Simulation summary

hydroxylated anatase TiO2(001), with 4.7 terminal OH per nm², reaction O-H* + MoO2Cl2 → O-MoO2Cl* + HCl (first ligand exchange), 1.28 nm² cell by transition-state theory on ωB97M-V//r²SCAN+rVV10 (remark: r2SCAN+rVV10 missed its lab check on barriers; the products lie above the transition state) → log10 of the reaction rate per free site in s⁻¹ from the gas at 1 Torr and 100 °C 3.2, log10 of the reaction rate per free site in s⁻¹ from the gas at 1 Torr and 200 °C 2.3, log10 of the reaction rate per free site in s⁻¹ from the gas at 1 Torr and 300 °C 1.8, log10 of the reaction rate per free site in s⁻¹ from the gas at 1 Torr and 400 °C 1.5
amorphous-phase InGaZnO₄, In atom (neighbours O at 2.03, 2.07, 2.09, 2.25 and 2.34 Å; nearest metal Ga at 3.22 Å; 5.47 Å from the defect) at an O vacancy holding one H (charge 0; as H on metal; the missing O was bonded to 1 Ga and 2 Zn; nearest metals Ga at 1.7 Å, Zn at 2.1 Å, In at 2.6 Å, Zn at 3.0 Å and Zn at 3.4 Å) by LAK on r²SCAN geometries (remark: not checked against measurements; a learned potential made the glass; the isotropic part lacks core polarization; this form is never the stable one in HSE06) → isotropic hyperfine parameter a for In-115 109 MHz, A_min(¹¹⁵In) (hyperfine principal value of smallest magnitude) 106 MHz, middle eigenvalue of the In-115 hyperfine matrix (ordered by magnitude) 106 MHz, principal ¹¹⁵In hyperfine coupling constant of greatest magnitude 114 MHz